DFT results

| formula | symmetry | case | theory | remark | result |
|---|---|---|---|---|---|
| Zn$_4$B$_6$O$_{12}$Te (110) surface | I$\bar{4}$3m | top layer a half-occupied layer of B, then 2 O, from the bulk band edges | r2SCAN meta-GGA | - | E$_{vac}$ − E$_{VBM}$ 7.3 eV |
| tetragonal tungsten monoboride | - | neutral W vacancy, W-rich | r2SCAN meta-GGA | - | formation energy before relaxation 1.62 eV; total magnetic moment change ΔM 0.0 μ_B |
| HfZrO4 | Pc | vacancy of Hf next to a vacancy of O, an ordered alloy | HSE06 hybrid DFT | the host may rearrange around v_Hf–v_O(+1); the host may rearrange around v_Hf–v_O(0) | (0/+) charge transition level above the VBM 1.45 eV; (0/+) charge transition level below the CBM 4.14 eV |
| ZrAg$_2$ (110) surface | I4/mmm | top layer ZrAg$_2$, then ZrAg$_2$ | r2SCAN meta-GGA | - | Zr magnetic moment (topmost sites, within atomic spheres) 0.46 μ_B |